Calculated properties

Within PBEsol ΔSCF on r2SCAN+rVV10 geometries, an I atom (in I3Ti; bonded to Ti, and to 3 Mo of the surface; one of 3 alike) of reacted TiI4 (split into I3Ti (on Mo) and I (on Mo)) on bare Mo(110) (coverage 0.89 per nm²) (remark: not checked against measurements; other products may be lower) is found to have a core-level I 3d5/2 binding-energy shift (relative to I bonded to Ti in gaseous titanium tetraiodide, after adding the adsorbate-free surface's work function) of -0.94 eV.

Within optB88-vdW//rev-vdW-DF2, the reaction Rh(EtCp)(chd)* → Rh(cyclo[C(CHCH3)CHCHCHCH])(chd)* + H* on Rh(111) precovered with 7.6 CO per nm² (1.57 nm² cell, chd: 1,3-cyclohexadiene) (remark: the same calculation in rev-vdW-DF2 missed its lab check on clean surfaces' barriers) is found to have a barrier height from the adsorbed reactant to the transition state of 0.58 eV and a coverage-induced shift of the transition-state energy from its clean-surface value, both relative to the gas phase of -0.57 eV.

Within r2SCAN meta-GGA, vanadium diffusion via vacancies in Nb2N (P-31m, trigonal) (on Nb's site, paired with a vacancy of Nb) (remark: this method missed its lab check) is found to have an Ea for diffusion at constant cv of 2.83 eV.

An O atom (bonded to 2 In, 1 Ga and 1 Zn; 3.85 Å from the defect) at interstitial H (charge +1; as a hydroxyl; nearest metals Zn at 2.3 Å, In at 2.6 Å, In at 2.6 Å, In at 2.6 Å and In at 3.0 Å) in amorphous In-Ga-Zn oxide (In:Ga:Zn = 3:1:1) was studied in r2SCAN meta-GGA (remark: not checked against measurements; a learned potential made the glass; the structure isn't a minimum in HSE06; includes a lasting rearrangement of the glass; without the cell's charged background, about 0.2 eV higher per unit of positive charge; with the core hole its sign may differ), where its O 1s binding energy shift in the initial-state approximation, relative to the O mean in the pristine film equals 0.26 eV and its O 1s binding energy shift without final-state effects, relative to the same atom in the absence of the defect equals 0.06 eV.

a ferroelectric Pca2_1 Hf0.5Zr0.5O2(001) film sandwiched between O-terminated RuO2(100) electrodes under short-circuit conditions (8 cation planes thick, ordered alloy, rutile RuO2 strained to fit the film, abrupt single-domain model, polarization counted from cubic fluorite, with 1/2 O removed and 1/2 N added for each outermost cation at its top interface, polarized toward the top interface) was studied in RPBE on r2SCAN+rVV10 geometries (remark: the same calculation in HSE06 missed its lab check; an electrode reconstructed; the film became distorted at an interface), where its electron barrier Φe at the interface with negative bound polarization charge equals 3.41 eV, its n-type SBH (polarization into the interface) equals 1.73 eV, its hole Schottky barrier height with polarization pointing away from the interface equals 0.74 eV and its depth of the valence-band maximum below the electrode Fermi level (P toward the interface) equals 2.42 eV.

The band of the O-H stretch of OH bonded to La (one mode per cell) at the reacting site after the step La-O-H* + HfCl4 → La-O-HfCl3* + HCl (earlier: LaCp3 binds at O-H and loses Cp as CpH, then H2O replaces the grafted group's Cp with OH, releasing CpH (twice)) on α-cristobalite SiO2(101) with 4.9 single silanols per nm² (1.6 nm² cell) was studied in rev-vdW-DF2 (remark: the product may have lower forms), where its bond length averaged over the stretching bonds equals 0.968 Å.

V_Ga near the interface of SiO2 on the polar faces of Al0.25Ga0.75N (5.8 Å into the Al0.25Ga0.75N from interface 1, the metal face, (0001), of Al0.25Ga0.75N against SiO2, at a site bonded to 4 N) was studied in TASK (remark: one site in one model; the defect moves or rebonds away from this site; not converged with the cell's size; an unsure charge correction; the same calculation in HSE06 missed its lab check), where its effective correlation energy U_eff at charge state +3 equals 1.17 eV.

Within PBEsol ΔSCF on r2SCAN+rVV10 geometries, a surface Ru atom (bonded to 9 Ru, and to N of the adsorbate; 1.1 Å below the adsorbate-free surface's top heavy atom; one of 2 alike) beside intact adsorbed SiH2(NMe2)2 on Ru(0001), with a quarter layer of O in hcp hollows (2×2) (coverage 0.99 per nm²) (remark: its lab check passed, but had no case like this; at best metastable, as a reacted form is lower; a bond of the surface opens) is found to have a Ru 3d5/2 binding energy (referenced to the Fermi level, calibrated to one measured line) of 279.77 eV and a XPS chemical shift of Ru 3d5/2 from the substrate component of -0.23 eV.

Within r2SCAN meta-GGA, an O atom (neighbours Ga at 1.85 Å (which has 4 O), Ga at 1.88 Å (4 O), Ga at 1.98 Å (4 O); 5.57 Å from the defect) at an O vacancy (charge +1; the missing O was bonded to 3 Ga; nearest metals Ga at 1.9 Å, Ga at 2.2 Å, Ga at 3.1 Å, Ga at 3.1 Å and Ga at 3.2 Å) in amorphous Ga2O3 (remark: a learned potential made the glass; this form is never the stable one in HSE06) is found to have a l = 0 component of the spin population in the atom's PAW augmentation sphere of 0.016 electrons and an atomic p spin population (PAW sphere) of 0.071 electrons.

C on O's site with added H (charge +7; 2.8 Å into the amorphous InGaZn4O7 from the interface; nearest its centre are O at 0.9 Å, C at 1.3 Å and H at 1.3 Å) in a stack of all-amorphous Al2O3-on-InGaZn4O7 stack was studied in PBEsol on HSE06 geometries (remark: atoms' shifts narrowly missed their lab check; one small model of the interface; includes a wider rearrangement of the stack; an unsure alignment; atoms move off their sites), where its defect-induced In 3d BE shift in the initial-state approximation (one atom, 2.6 Å from the defect center) equals 1.05 eV, its initial-state ΔBE(O 1s) due to the defect (single atom, lower ΔBE of 2 site types 2.8 Å from defect center) equals 0.88 eV, its defect-induced O 1s BE shift without final-state effects (one atom 2.8 Å from the defect center, higher signed value of the 2 site types there) equals 1.10 eV, its defect-induced Ga 2p BE shift in the initial-state approximation (one atom, 2.8 Å from the defect center) equals 1.14 eV, its defect-induced O 1s BE shift in the initial-state approximation (one atom, 3.1 Å from the defect center) equals 0.83 eV and its defect-induced O 1s BE shift in the initial-state approximation (one atom, 3.2 Å from the defect center) equals 0.73 eV.

Within TASK, a C vacancy near the interface of SiO2 on 4H-SiC(1-100) (5.6 Å into the 4H-SiC from interface 2, at a site bonded to 4 Si) (remark: one site in one model; shallow levels aren't counted) is found to have a most stable defect charge state at the valence-band edge of 4H-SiC of 2 e and a most stable charge state when EF lies at the CBM of 4H-SiC of -2 e.

Within LAK on r2SCAN geometries, a Ga atom (with a share of the trapped electrons; neighbours O at 1.89, 1.91 and 2.01 Å; nearest metal Ga at 2.60 Å; 1.58 Å from the defect) at an O vacancy with one H 2.1 Å away (charge -1; as H on metal; the missing O was bonded to 1 In and 2 Ga; the metals nearest to the vacant site are Ga at 1.6 Å, Ga at 1.6 Å, In at 2.3 Å, Ga at 3.5 Å and Ga at 3.8 Å) in amorphous In-Ga-Zn oxide (In:Ga:Zn = 2:3:1) (remark: such values missed their lab check; a learned potential made the glass; metals trap two of the electrons, and in HSE06 such forms are almost never as stable as charge +1) is found to have a gallium-71 quadrupolar coupling C_Q of -23.2 MHz and an asymmetry parameter of the nuclear quadrupole interaction of 0.78.

Within r2SCAN meta-GGA, an O atom (bonded to 1 Ga and 3 Zn; 3.34 Å from the defect) at an O vacancy (charge +2; the missing O was bonded to 1 Ga and 3 Zn; nearest metals Ga at 2.0 Å, Zn at 2.1 Å, Zn at 2.7 Å, Zn at 2.8 Å and Ga at 3.4 Å) in amorphous 1:3:6 indium-gallium-zinc oxide (remark: such values missed their lab check; a learned potential made the glass) is found to have a C_Q (e²qQ/h) of ¹⁷O of 2.39 MHz and an asymmetry parameter of the nuclear quadrupole interaction of 0.60.

An O atom (bonded to 4 In; 3.46 Å from the defect) at an O vacancy holding one H (charge +1; as H on metal; the missing O was bonded to 3 In and 1 Ga; nearest metals Ga at 2.0 Å, In at 2.1 Å, In at 2.2 Å, In at 2.4 Å and In at 3.6 Å) in indium gallium oxide (amorphous, 3 In per 1 Ga) was studied in r2SCAN meta-GGA (remark: such values missed their lab check; a learned potential made the glass), where its C_Q (e²qQ/h) of ¹⁷O equals -1.78 MHz and its asymmetry parameter of the nuclear quadrupole interaction equals 0.48.

Within PBE0-D3(BJ)//ωB97X-D3(BJ), the gas-phase addition WOF4 + BCl3 → W(BCl2O)ClF4 (remark: not checked against measurements) is found to have a Δ‡H at 298 K (singlet PES, referenced to separated reactants) of 50.9 kJ/mol.

Within PBE0-D3(BJ)/SMD//B3LYP-D4, the Si–N bond-breaking reaction between OH⁻ and a cluster mimicking silicon nitride (Si(NH2)2F-NHSiH3) under aqueous conditions (6 further explicit waters, etchant at 1 mol/L, associative path) (remark: this method missed its lab check; in ωB97M-V/SMD it lies below a neighboring minimum, so is no barrier from that side) is found to have a ΔG(TS3, Si–N cleavage + H transfer) vs. separated reactants at 25 °C of 9.5 kJ/mol.

Within TASK, an O vacancy near the interface of HfO2/SiO2 on Si(001) (model 2) (1.0 Å into the amorphous SiO2 from interface 3, the second interface of SiO2 with HfO2, at a site bonded to 2 Si) (remark: one site in one model; one charge is only metastable; the same calculation in HSE06 missed its lab check) is found to have an Et − Ev (+1/0), Si of -1.13 eV.

Within HSE06 hybrid DFT, C substituting for O neighboring W substituting for Hf (C_O–W_Hf) in ordered Hf0.5Zr0.5O2 (Pc, monoclinic) (polar orthorhombic phase, Hf and Zr in alternate (001) planes, charge -1, spin 1/2, on the O site with 1 Hf and 2 Zr at a mean 2.11 Å, about C1 symmetry, nucleus: C with 1 W at 1.79 Å and 2 Zr at 2.15 to 2.22 Å, part of the defect, 1.79 Å from the atom with the most spin) is found to have a ¹³C isotropic hyperfine parameter a_iso of -13.7 MHz, a dipolar ¹³C hyperfine coupling constant T (A∥ = a_iso + 2T) of 4.77 MHz, a N↑ − N↓ in the atom's Voronoi cell of -0.068 electrons, a local s-channel spin population (PAW-sphere projection) of -0.003 electrons and a PAW-sphere p spin population of the atom of -0.049 electrons.

Within LAK on r2SCAN geometries, a Ga atom (bonded to 4 O; 3.15 Å from the defect) at interstitial H (charge -1; as H on metal; nearest metals Ga at 1.5 Å, In at 2.5 Å, Ga at 2.8 Å, Ga at 2.9 Å and Ga at 3.2 Å) in indium gallium oxide (amorphous, 1 In per 5 Ga) (remark: such values missed their lab check; a learned potential made the glass; usually not the lowest form at this charge) is found to have a gallium-71 quadrupolar coupling C_Q of 20.6 MHz.

the fcc Ir Σ5(001) twist GB with Ag solute (substituting for Ir, 2.71 solute atoms per nm²) was studied in PBEsol+SOC + Landauer transport (remark: the same calculation in r2SCAN missed its lab check on pure metals' clean boundaries; may not be converged), where its excess specific resistance relative to the clean boundary equals 0.144 fΩ m², its RA equals 0.755 fΩ m², its average probability of electron reflection equals 59.2 % and its area-normalised Landauer conductance, G/A equals 0.7841 ×10¹⁵ S/m².

Within ωB97M-V without VV10//ωB97X-D3(BJ), gaseous Pt(CO)2(thf) (name: dicarbonyl(tetrahydrofuran)platinum) (remark: not checked against measurements) is found to have an average static electronic dipole polarizability of 17.5 Å^3.

gaseous Co(CO)2(NO)(CNMe) (name: dicarbonyl(methyl isocyanide)(nitrosyl)cobalt) was studied in G0W0@ωB97X-D3(BJ)//ωB97X-D3(BJ) (remark: not checked against measurements; spin-contaminated), where its negative of the energy of occupied level 19 relative to vacuum, counted from the highest, degenerate levels grouped equals 18.7 eV, its negative of the energy of occupied level 20 relative to vacuum, counted from the highest, degenerate levels grouped equals 18.9 eV, its negative of the energy of occupied level 21 relative to vacuum, counted from the highest, degenerate levels grouped equals 19.0 eV, its negative of the energy of occupied level 22 relative to vacuum, counted from the highest, degenerate levels grouped equals 20.2 eV, its negative of the energy of occupied level 23 relative to vacuum, counted from the highest, degenerate levels grouped equals 21.7 eV and its negative of the energy of occupied level 24 relative to vacuum, counted from the highest, degenerate levels grouped equals 25.5 eV.

Within HISS, interstitial H near the Si2N2O/Si(001) interface (4.5 Å into the amorphous Si2N2O from interface 2, bonded to 1 N at charge +1, bonded to 1 N at charge -1) (remark: one site in one model; one charge is only metastable; its depth differs with its charge; the same calculation in HSE06 missed its lab check) is found to have an Et − Ev (+1/0), Si of 4.29 eV.

The reaction Ga* + 3 F* + 2 CO(g) → Ga vacancy + GaF3(CO)2(g) at a top Ga atom (originally bonded to 5 F) on GaF3(01-12) at its fivefold site (2.01 nm² cell) was studied in RPBE//r2SCAN+rVV10 (remark: not checked against measurements), where its energy change of the overall reaction per etched atom equals 1.80 eV.

A H interstitial defect (H_i) in bixbyite Y2O3 (net spin 0 μB at charge +1 and 1 μB at charge 0) was studied in DD-r2SCAN (remark: one charge is never the lowest (negative U); such values missed their lab check), where its vertical absorption energy for exciting an electron from the defect at charge 0 to the conduction band equals 2.42 eV.

Ca substituting for Ga neighboring a H interstitial defect (Ca_Ga–H_i) in GaN (charge +1, spin 1/2, about C1 symmetry, nucleus: Ga with 4 N at 1.93 to 1.96 Å, 1.96 Å from the atom with the most spin) was studied in HSE06 hybrid DFT (remark: the isotropic part lacks core polarization), where its ⁶⁹Ga A-tensor eigenvalue of least magnitude equals -97.5 MHz, its middle principal value of A(⁶⁹Ga) by magnitude equals -102 MHz and its principal value of A(⁶⁹Ga) with the greatest magnitude equals -104 MHz.

Within RPBE + transition-state theory with a kT/h prefactor, a Ge dangling bond with three Ge back-bonds in the near-interface region of Ge(110) covered by GeO2 (0.8 Å into the Ge from interface 2, total charge 0, reaction: Ge• + H2 → Ge-H + H) (remark: one path at one site in one model; the released atom ends up bonded, not free; not checked against measurements) is found to have a base-10 logarithm of the zero-point-corrected forward rate in s⁻¹ at 125 °C of -3.0, a base-10 logarithm of the zero-point-corrected forward rate in s⁻¹ at 400 °C of 3.7, a common logarithm of the zero-point-corrected back-reaction rate in s⁻¹ at 125 °C of 4.2 and a common logarithm of the zero-point-corrected back-reaction rate in s⁻¹ at 400 °C of 8.0.

Vanadium substituting for Si neighboring a vacancy on the C sublattice in 4H-SiC (4H polytype, charge 0, spin 1/2, on the hexagonal site of C and the hexagonal site of Si, about Cs symmetry, nucleus: V with 3 C at 2.05 Å, part of the defect and with the most spin) was studied in PBEsol on HSE06 geometries (remark: transition-metal guests' couplings missed their lab check; the orbital term is left out, and may be large), where its Fermi contact contribution to the ⁵¹V hyperfine coupling equals -50.1 MHz and its dipolar ⁵¹V hyperfine coupling T (A∥ = a_iso + 2T) equals -50.8 MHz.

The reaction O-H* + O-Sn(OH)3* → (O)2Sn(OH)2* + H2O (condensation; following O-H* + SnCl4 → O-SnCl3* + HCl and then O-SnCl3* + H2O → O-SnCl2(OH)* + HCl and then O-SnCl2(OH)* + H2O → O-SnCl(OH)2* + HCl and then O-SnCl(OH)2* + H2O → O-Sn(OH)3* + HCl; the grafted Sn is bonded to one O and two OH of the surface) on hydroxylated α-Al2O3(0001) with 15.3 bridging OH per nm² (1.37 nm² cell) was studied in RPBE//r2SCAN+rVV10 (remark: not checked against measurements; a higher saddle may lie on the way), where its energy barrier equals 0.59 eV, its reverse activation energy relative to the adsorbed products equals 0.23 eV and its effective barrier with desorption included (largest climb from any state to a later one along the reaction path) equals 0.83 eV.

the Sn-O hydrolysis step in acidic wet etching of SnO2 (modeled by the Sn(OH)2F-OSn(OH)3 cluster) with aqueous H3O⁺ (3 further explicit waters, etchant at 1 mol/L, hydrolysis) was studied in ωB97M-V/C-PCM//B3LYP-D4 (remark: this method missed its lab check; the change with temperature is unreliable; the metal has fewer neighbors than in many solids, so may react far more easily than its film; the metal may hold too few waters; ωB97M-V's barriers on metals are below measured ones; forms with a further bridge, which can be much lower, were left out), where its log10(k_Eyring/s⁻¹) per bond at 80 °C with 1 mol/L etchant equals 4.9 and its log10(k_Eyring/s⁻¹) per bond at 160 °C with 1 mol/L etchant equals 6.3.

the gas-phase dissociation MoO2H(iPr-amd) → MoO2H + iPr-amd (iPr-amd: N,N'-diisopropylacetamidinato) was studied in ωB97M-V//ωB97X-D3(BJ) (remark: not checked against measurements), where its bond dissociation energy at 0 K equals 4.60 eV.

the pre-reaction complex of the gas-phase protolysis Nb(CH3)3Cl2 + N2H4 → Nb(NH2NH)(CH3)2Cl2 + CH4 (singlet) was studied in ωB97X-D3(BJ), where its entropy relative to the separated reactants at 298 K and 1 bar equals -205.2 J/(mol K) and its sum of Hirshfeld charges on the atoms of the first reactant equals -0.41 e.